First-principles data

Within r2SCAN, Sr3YIrO6 (space group R-3c, No. 167) is found to have a Sr phonon band center of 144 cm-1, an Y phonon band center of 212 cm-1, an Ir phonon band center of 183 cm-1 and an O phonon band center of 389 cm-1.
Sr6MgRu2O12 (space group C2/m, No. 12) was studied in r2SCAN, where its Sr phonon band center equals 135 cm-1, its Mg phonon band center equals 357 cm-1, its Ru phonon band center equals 275 cm-1 and its O phonon band center equals 387 cm-1.
Within r2SCAN+U, MgCo2SbO6 (space group R3, No. 146) is found to have a Mg phonon band center of 318 cm-1, a Co phonon band center of 272 cm-1, a Sb phonon band center of 242 cm-1 and an O phonon band center of 482 cm-1.
Chevrel-phase YMo6S8 was studied in r2SCAN, where its Y phonon band center equals 74 cm-1, its Mo phonon band center equals 227 cm-1 and its S phonon band center equals 277 cm-1.
YScN2 (space group R-3m, No. 166) was studied in r2SCAN, where its Y phonon band center equals 202 cm-1, its Sc phonon band center equals 251 cm-1 and its N phonon band center equals 435 cm-1.
Ba2GaTaO6 (space group Fm-3m) was studied in r2SCAN, where its Ba phonon band center equals 123 cm-1, its Ga phonon band center equals 208 cm-1, its Ta phonon band center equals 185 cm-1 and its O phonon band center equals 408 cm-1.
Within r2SCAN, scandium(III) selenide (Sc2Se3) (space group C2/c, No. 15) is found to have a Sc phonon band center of 194 cm-1 and a Se phonon band center of 139 cm-1.
Cs3Rh2F9 (space group P63/mmc) was studied in r2SCAN, where its Cs phonon band center equals 58 cm-1, its Rh phonon band center equals 244 cm-1 and its F phonon band center equals 291 cm-1.